C8 Cs1 K1 N6 (Cm, #8); SCAN (remark: doubtful: it includes the strain energy of another functional's geometry); excess enthalpy over a mechanical mixture of P-1 KC4N3 and P-1 CsC4N3: 2.703 meV/atom